| formula | symmetry | method | result |
|---|---|---|---|
| InAu₃Ba₄ | Pmm2 | r2SCAN | 5p orbital population per In atom (occupied states) 2.9; occupied In 5p band center relative to the Fermi level -1.34 eV |
| AuCuMg₂Sb₂ | Pm | r2SCAN | 5p orbital population per Sb atom (occupied states) 4.3; occupied Sb 5p band center relative to the Fermi level -3.81 eV |
| AlCo₄Se₈ | F4̄3m | r2SCAN | 3d orbital population per Co atom (occupied states) 7.7; occupied Co 3d band center relative to the Fermi level -1.46 eV; 3p orbital population per Al atom (occupied states) 1.7; 4p orbital population per Se atom (occupied states) 4.4; occupied Se 4p band center relative to the Fermi level -3.32 eV |
| Sc4SiSe2S | P2/m | r2SCAN | 3p orbital population per S atom (occupied states) 4.8; occupied S 3p band center relative to the Fermi level -5.39 eV |
| La5SbTe5 | C2/m | r2SCAN+rVV10 | 5d orbital population per La atom (occupied states) 2.0; 4f orbital population per La atom (occupied states) 0.2; occupied La 4f band center relative to the Fermi level -2.38 eV; 5s orbital population per Sb atom (occupied states) 1.5; occupied Sb 5s band center relative to the Fermi level -9.34 eV; 5p orbital population per Sb atom (occupied states) 3.7 |
| Cs2NaMoF6 | Fm-3m | r2SCAN+U | 5p orbital population per Cs atom (occupied states) 5.9; mean energy of the filled cesium 5p states measured from the valence band edge -6.91 eV; 4d orbital population per Mo atom (occupied states) 3.9; mean energy of the filled molybdenum 4d states measured from the valence band edge -2.34 eV; 2p orbital population per F atom (occupied states) 5.7; mean energy of the filled fluorine 2p states measured from the valence band edge -3.86 eV |
| ScZr2NiAu2Al3 | Amm2 | r2SCAN | 3d orbital population per Sc atom (occupied states) 1.8; occupied Sc 3d band center relative to the Fermi level -2.02 eV; 4d orbital population per Zr atom (occupied states) 3.1; occupied Zr 4d band center relative to the Fermi level -2.15 eV; 3d orbital population per Ni atom (occupied states) 8.8; occupied Ni 3d band center relative to the Fermi level -2.35 eV |
| K2Fe2NpO6 | Cm | r2SCAN+U | 3p orbital population per K atom (occupied states) 6.0; mean energy of the filled potassium 3p states measured from the valence band edge -13.57 eV; 3d orbital population per Fe atom (occupied states) 6.1; mean energy of the filled iron 3d states measured from the valence band edge -3.53 eV; 6d orbital population per Np atom (occupied states) 1.7; mean energy of the filled neptunium 6d states measured from the valence band edge -4.82 eV |